DFT results

r2SCAN with semicore states gives a Ga atom (bonded to 5 O at 1.91 to 2.03 Å) in amorphous In-Ga mixed oxide with a molar In-to-Ga ratio of 1:2 (undefected host, quenched structure no. 4) (remark: such values missed their lab check; a learned potential made the glass) a quadrupole coupling C_Q of ⁷¹Ga of -14.9 MHz.

r2SCAN+rVV10 on rev-vdW-DF2 geometries predicts that an ordered monolayer of the carboxylic acid C9H18O2 (R-COOH → RCOO* + ½ H2, R = octyl) on bare (111)-oriented aluminum surface (grafting density 4.15 molecules/nm², 2 per simulation cell) (remark: not checked against measurements) has a work function of the uncoated surface of 4.15 eV.